compound, space group, case, functional, result
GaPO4 (framework type CAN) at T = 315 K and p = 8 bar, -, -, PBE-D3(BJ), lattice energy relative to the quartz form 10.3 kJ/mol per T
NdPt3B, P4mm, (111) surface, RPBE, RPBE-calculated hydrogen adsorption energy ΔE_H* -0.43 eV; DFT-RPBE CH3 adsorption energy 0.73 eV; RPBE ΔΔE_ads (H − CH3) -1.16 eV
SnLa4, I4/m, -, r2SCAN+rVV10, ρ 6.93 g/cm3; ΔE vs. competing phases 56 meV per atom; E_coh per atom 4.49 eV atom⁻¹; total density of states (TDOS) at EF 1.23 per eV per atom
PdKTe, P4/nmm, (1 0 0) face, r2SCAN+rVV10, E_surf 0.27 J m⁻²